DFT results

We ran PW6B95-D3(BJ)//ωB97X-D3(BJ) on gaseous Ni(NH2NH)(EtCp) and found that its singlet–triplet energy difference (triplet minus singlet) is 17.4 kJ mol⁻¹.